Calculated properties

When the (40-43) TB in WC-type TaN is calculated with RPBE (remark: not checked against measurements; a lower structure may exist), the grain boundary energy is 2.288 J/m².